Experiment gives WSe2 (phase not stated) a band gap of 1.2 eV (indirect, bulk, p-type).
Q: What does PBE0@PBE give for 3R-WSe2?
A: The calculated energy gap is 2.08 eV.